Calculated properties

When ZrIr3B2 (space group P6/mmm) is calculated with DFT (PBE), the total magnetic moment per atom is 0.00 μB per atom.
We ran r2SCAN+rVV10 on SrPbBr4 (space group P-1) and found that its total magnetic moment per atom is 0.00 μB per atom.